| Compound | Space group | Method | Remark | Result |
|---|---|---|---|---|
| Ir4Cd4AlB | No. 12 | PET-OMAD-S (machine-learned potential) | - | VRH shear modulus G 54.27 GPa; Young's modulus (Voigt–Reuss–Hill average) 145.8 GPa; isotropic Poisson ratio (VRH) 0.343; polycrystalline P-wave velocity 4.213 km/s; polycrystalline transverse sound velocity 2.058 km/s; Debye temperature derived from elastic moduli 271.5 K |
| PbZn3TeSeS2 | No. 6 | MACE-MPA-0 (machine-learned potential) | - | VRH shear modulus G 12.24 GPa; Young's modulus (Voigt–Reuss–Hill average) 33.20 GPa; maximum zone-centre vibrational frequency of the computational cell 269.1 cm⁻¹; alloy formation enthalpy from the Pm parent compounds PbZn3TeSe3 and PbZn3TeS3 12.89 meV/atom; isotropic Poisson ratio (VRH) 0.356; polycrystalline P-wave velocity 3.207 km/s |
| TaVIr2 | No. 119 | PET-OMat-S (machine-learned potential) | - | VRH shear modulus G 99.46 GPa; Young's modulus (Voigt–Reuss–Hill average) 264.7 GPa; second-order elastic constant C11 358.2 GPa; second-order elastic constant C12 250.4 GPa; second-order elastic constant C13 191.5 GPa; second-order elastic constant C33 366.8 GPa |
| Ti2CuAl | No. 47 | EAM (force field) | doubtful: it relaxed to a cell whose proportions differ from the given one's by over 8% | VRH shear modulus G 33.42 GPa; Young's modulus (Voigt–Reuss–Hill average) 90.37 GPa; isotropic Poisson ratio (VRH) 0.352; polycrystalline P-wave velocity 5.511 km/s; polycrystalline transverse sound velocity 2.634 km/s; Debye temperature derived from elastic moduli 349.6 K |
| CsCuS | No. 194 | PET-OMAD-S (machine-learned potential) | - | VRH shear modulus G 29.61 GPa; Young's modulus (Voigt–Reuss–Hill average) 72.88 GPa; second-order elastic constant C11 105.2 GPa; second-order elastic constant C12 32.30 GPa; second-order elastic constant C13 18.78 GPa; second-order elastic constant C33 68.30 GPa |
| PdAu2Zn | No. 99 | PET-OMat-S (machine-learned potential) | - | VRH shear modulus G 26.86 GPa; Young's modulus (Voigt–Reuss–Hill average) 75.45 GPa; second-order elastic constant C11 154.0 GPa; second-order elastic constant C12 114.7 GPa; second-order elastic constant C13 124.7 GPa; second-order elastic constant C33 147.2 GPa |
| CoPt2Sn | P4/mmm | PET-OMat-S (machine-learned potential) | not the ground state | VRH shear modulus G 70.30 GPa; Young's modulus (Voigt–Reuss–Hill average) 184.7 GPa; second-order elastic constant C11 226.7 GPa; second-order elastic constant C12 139.8 GPa; second-order elastic constant C13 120.6 GPa; second-order elastic constant C33 271.3 GPa |
| ordered In0.6Ga0.4As0.4Sb0.6 | No. 160 | DFT-PBEsol | - | VRH shear modulus G 25.47 GPa; Young's modulus (Voigt–Reuss–Hill average) 65.41 GPa; second-order elastic constant C11 87.99 GPa; second-order elastic constant C12 34.05 GPa; second-order elastic constant C13 28.47 GPa; second-order elastic constant C33 96.90 GPa |
| K2BaPtO4 | No. 119 | DFT-HSE06 | - | VRH shear modulus G 26.04 GPa; Young's modulus (Voigt–Reuss–Hill average) 68.03 GPa; second-order elastic constant C11 136.8 GPa; second-order elastic constant C12 69.90 GPa; second-order elastic constant C13 21.03 GPa; second-order elastic constant C33 74.92 GPa |
| ordered In0.25Ga0.75P0.25Sb0.25As0.5 | No. 25 | DFT-PBEsol | - | VRH shear modulus G 36.65 GPa; Young's modulus (Voigt–Reuss–Hill average) 92.20 GPa; maximum zone-centre vibrational frequency of the computational cell 347.7 cm⁻¹; alloy formation enthalpy from the Pmm2 parent compounds InGa3PAs3 and InGa3PSb3 2.368 meV/atom; isotropic Poisson ratio (VRH) 0.258; Vickers hardness (empirical model) 5.534 GPa |
| Co4Nb3V | I4/mmm | PET-OMat-S (machine-learned potential) | - | VRH shear modulus G 54.62 GPa; Young's modulus (Voigt–Reuss–Hill average) 149.9 GPa; maximum zone-centre vibrational frequency of the computational cell 283.0 cm⁻¹; alloy formation enthalpy from the P4/mmm parent compounds CoV and CoNb 29.60 meV/atom; isotropic Poisson ratio (VRH) 0.372; polycrystalline P-wave velocity 5.586 km/s |
| GaAlBAs3 | No. 156 | SOGGA11 | - | VRH shear modulus G 43.58 GPa; Young's modulus (Voigt–Reuss–Hill average) 112.0 GPa; second-order elastic constant C11 145.6 GPa; second-order elastic constant C12 51.60 GPa; second-order elastic constant C13 48.89 GPa |
| ordered ZnSe0.75Te0.25 | No. 8 | Stillinger-Weber (force field) | - | VRH shear modulus G 33.15 GPa; Young's modulus (Voigt–Reuss–Hill average) 86.59 GPa; maximum zone-centre vibrational frequency of the computational cell 324.2 cm⁻¹; isotropic Poisson ratio (VRH) 0.306; polycrystalline P-wave velocity 4.713 km/s; polycrystalline transverse sound velocity 2.491 km/s |
| Au2ZnSnS3Te | Cm | PET-MAD-S 1.6 (machine-learned potential) | - | VRH shear modulus G 14.31 GPa; Young's modulus (Voigt–Reuss–Hill average) 38.78 GPa; isotropic Poisson ratio (VRH) 0.355; polycrystalline P-wave velocity 3.072 km/s; polycrystalline transverse sound velocity 1.457 km/s; Debye temperature derived from elastic moduli 167.6 K |
| K2Mg2PAs | P4mm | DFT-PBEsol | - | VRH shear modulus G 20.40 GPa; Young's modulus (Voigt–Reuss–Hill average) 50.07 GPa; second-order elastic constant C11 74.01 GPa; second-order elastic constant C12 8.46 GPa; second-order elastic constant C13 17.44 GPa |
| MgNb2Ru3 | No. 123 | DFT-HSE06 | - | VRH shear modulus G 112.8 GPa; Young's modulus (Voigt–Reuss–Hill average) 281.6 GPa; second-order elastic constant C11 385.8 GPa; second-order elastic constant C12 134.0 GPa; second-order elastic constant C13 87.51 GPa; second-order elastic constant C33 307.4 GPa |
| SrMgAu2Sn | No. 119 | SevenNet-0 (machine-learned potential) | - | VRH shear modulus G 12.69 GPa; Young's modulus (Voigt–Reuss–Hill average) 35.45 GPa; second-order elastic constant C11 67.02 GPa; second-order elastic constant C12 46.00 GPa; second-order elastic constant C13 52.11 GPa; second-order elastic constant C33 90.97 GPa |
| barium thiosilicate (Ba2SiS4) | No. 11 | SevenNet-l3i5 (machine-learned potential) | - | VRH shear modulus G 11.06 GPa; Young's modulus (Voigt–Reuss–Hill average) 28.35 GPa; maximum zone-centre vibrational frequency of the computational cell 499.2 cm⁻¹; isotropic Poisson ratio (VRH) 0.282; polycrystalline P-wave velocity 3.181 km/s; polycrystalline transverse sound velocity 1.754 km/s |
| Ti3CuAl2 | No. 123 | MACE-MPA-0 (machine-learned potential) | - | VRH shear modulus G 58.43 GPa; Young's modulus (Voigt–Reuss–Hill average) 151.6 GPa; second-order elastic constant C11 190.9 GPa; second-order elastic constant C12 77.21 GPa; second-order elastic constant C13 106.0 GPa; second-order elastic constant C33 163.4 GPa |
| CrGe2 | No. 180 | SevenNet-l3i5 (machine-learned potential) | - | VRH shear modulus G 48.23 GPa; Young's modulus (Voigt–Reuss–Hill average) 128.8 GPa; second-order elastic constant C11 175.1 GPa; second-order elastic constant C12 91.37 GPa; second-order elastic constant C13 102.9 GPa; second-order elastic constant C33 248.3 GPa |
| Sr6Pb2SO | No. 225 | DFT (LDA) | - | VRH shear modulus G 31.40 GPa; Young's modulus (Voigt–Reuss–Hill average) 76.41 GPa; maximum zone-centre vibrational frequency of the computational cell 327.6 cm⁻¹; isotropic Poisson ratio (VRH) 0.217; polycrystalline P-wave velocity 3.952 km/s; polycrystalline transverse sound velocity 2.376 km/s |
| Ag3VS2Te2 | No. 35 | PET-MAD-S 1.6 (machine-learned potential) | - | VRH shear modulus G 8.67 GPa; Young's modulus (Voigt–Reuss–Hill average) 22.85 GPa; isotropic Poisson ratio (VRH) 0.317; polycrystalline P-wave velocity 2.598 km/s; polycrystalline transverse sound velocity 1.344 km/s; Debye temperature derived from elastic moduli 144.2 K |
| ordered Sr2Zn0.5Cd0.5As2 | No. 8 | PET-OMat-S (machine-learned potential) | - | VRH shear modulus G 23.63 GPa; Young's modulus (Voigt–Reuss–Hill average) 59.25 GPa; isotropic Poisson ratio (VRH) 0.254; polycrystalline P-wave velocity 3.866 km/s; polycrystalline transverse sound velocity 2.221 km/s; Debye temperature derived from elastic moduli 239.9 K |
| Rb3TaO8 | No. 121 | DFT-PBEsol | - | VRH shear modulus G 14.65 GPa; Young's modulus (Voigt–Reuss–Hill average) 38.17 GPa; second-order elastic constant C11 76.12 GPa; second-order elastic constant C12 24.21 GPa; second-order elastic constant C13 15.28 GPa |